Calculated properties

r2SCAN+rVV10 gives silicon-doped Hf0.5Zr0.5O2, monoclinic P21/c polymorph, 6.25% cation-site doping (epitaxially strained to the (001) plane of the polar phase at +1% biaxial strain, in its own lowest-energy orientation, single Hf15Zr15Si2O64 SQS) a mean Bader net atomic charge on silicon of 3.29 e, a mean Bader net atomic charge on hafnium of 2.72 e, a mean Bader net atomic charge on zirconium of 2.68 e and a mean Bader net atomic charge on oxygen of -1.37 e.
r2SCAN+rVV10 predicts that monoclinic (P21/c) ZrO2 with Si on 6.25% of the cation sites (clamped to the polar phase's (001) plane at -1% biaxial strain, in its own lowest orientation, one quasi-random Zr30Si2O64 cell) (remark: the monoclinic phase is strongly distorted) has a mean Bader net atomic charge on silicon of 3.29 e, a mean Bader net atomic charge on zirconium of 2.69 e and a mean Bader net atomic charge on oxygen of -1.36 e.
r2SCAN+rVV10 gives Si-doped tetragonal Hf0.5Zr0.5O2 (P42/nmc) with 3.12% of the cation sites substituted (cell and ions relaxed to zero stress, single Zr16Hf15SiO64 SQS cell) a mean Bader net atomic charge on silicon of 3.30 e, a mean Bader net atomic charge on hafnium of 2.74 e, a mean Bader net atomic charge on zirconium of 2.70 e and a mean Bader net atomic charge on oxygen of -1.37 e.
r2SCAN gives a random diamond-cubic Si0.833Ge0.167 alloy an average Bader atomic charge of Si of 0.06 e and an average Bader atomic charge of Ge of -0.32 e.
r2SCAN+rVV10 predicts that tetragonal (P42/nmc) HfO2 with Si on 12.5% of the cation sites, with the dopants clustered on neighbouring sites (stress-free, Hf28Si4O64 cell) (remark: the tetragonal cell is distorted, and is tetragonal only on average) has a mean Bader net atomic charge on silicon of 3.32 e, a mean Bader net atomic charge on hafnium of 2.74 e and a mean Bader net atomic charge on oxygen of -1.40 e.
r2SCAN+rVV10 predicts that tetragonal (P42/nmc) Hf0.5Zr0.5O2 with Si on 18.8% of the cation sites (stress-free, one quasi-random Hf13Zr13Si6O64 cell) (remark: the tetragonal cell is distorted, and is tetragonal only on average) has a mean Bader net atomic charge on silicon of 3.31 e, a mean Bader net atomic charge on hafnium of 2.73 e, a mean Bader net atomic charge on zirconium of 2.69 e and a mean Bader net atomic charge on oxygen of -1.41 e.
r2SCAN+rVV10 predicts that tetragonal (P42/nmc) HfO2 with Si on 6.25% of the cation sites (clamped to the polar phase's (111) plane at +2% biaxial strain, in its own lowest orientation, one quasi-random Hf30Si2O64 cell) (remark: the tetragonal cell is distorted, and is tetragonal only on average) has a mean Bader net atomic charge on silicon of 3.31 e, a mean Bader net atomic charge on hafnium of 2.73 e and a mean Bader net atomic charge on oxygen of -1.39 e.